Computed values

compound; case; theory; Si–C distance to the leaving group [Å]; modulus of the imaginary frequency ωi [cm-1]; Si-O distance (forming bond) [Å]; bond angle between the attacking and departing groups [degrees]
first transition state in the aqueous cleavage of the Si-C bond of SiF3-CH2SiH3 (a cluster model of SiC or SiCO) by water (helped by NH3); "3 further explicit waters, etchant at 1 mol/L, associative path; at this point: Si-O forms and H transfer"; B3LYP-D4/C-PCM; 1.812; 35; 3.281; 80